DFT results

- GaHfMn (P63/mmc): r²SCAN absorption cross section per unit volume of a small sphere in water from 400 to 700 nm 14 μm²/μm³, absorption cross section per unit volume of a small sphere in water from 700 to 1350 nm 3.9 μm²/μm³
- Eu2(SO4)3 (R-3c): r²SCAN electric field gradient Vzz at S 0.45 ×10²¹ V/m², asymmetry parameter of the electric field gradient at S 0.18, abs(CQ) for S 0.754 MHz, highest-frequency S NQR line 0.379 MHz
- F6IrPd (R-3): r²SCAN elastic tensor component C11 57.7 GPa, elastic tensor component C12 16.3 GPa, elastic tensor component C13 35.3 GPa, elastic tensor component C33 73.4 GPa, elastic tensor component C44 36.2 GPa, elastic tensor component C14 -16.7 GPa
- ZnNi3O7 (R-3): r²SCAN+U magnetic moment per atom 0.00 Bohr magnetons per atom
- C13H18N4O3S (P-1): r²SCAN+rVV10 shifted to the HSE06 gap photon energy hν at the 1 per micron onset of direct absorption 3.36 eV, computed optical absorption onset relative to Eg 0.01 eV, photon energy hν at the 10 per micron onset of direct absorption 3.40 eV, direct-transition absorption coefficient α(589 nm) 0.00 per μm, ideal solar cell efficiency η (thickness L = 0.5 μm, direct absorption) 1.8 %
- AuS8Ti4 (F-43m), 197Au nuclear gamma resonance (NGR) spectrum: r²SCAN Mössbauer quadrupole splitting of gold 0.00 mm/s
- AgCa2GeSi2 (Fmmm): r²SCAN average QTAIM charge of Ca 1.42 e, average QTAIM charge of Ag -0.75 e, average QTAIM charge of Ge -1.00 e, average QTAIM charge of Si -0.54 e
- Na4O8Sc3Tc (R-3m): r²SCAN average QTAIM charge of Na 0.86 e, average QTAIM charge of Sc 2.04 e, average QTAIM charge of Tc 1.61 e, average QTAIM charge of O -1.40 e
- CoP2V (Pmc21): r²SCAN (remark: With all its spins parallel, the crystal lies 3.1 meV per spin above this order in r2SCAN, which is far less than in the model. So its spins don't follow the model, and none of these values can be relied on) Curie–Weiss temperature -116 K
- Ni2SbSn (Pmmn): r²SCAN ΔEf -0.25 eV/atom
- BaNb4O5F (P4/mmm): r²SCAN absorption cross section per unit volume of a small sphere in water from 400 to 700 nm 19 μm²/μm³, absorption cross section per unit volume of a small sphere in water from 700 to 1350 nm 6.4 μm²/μm³
- Na2O10Te2U (C2/m): r²SCAN E(VB) − E(VB−1) 0.00 eV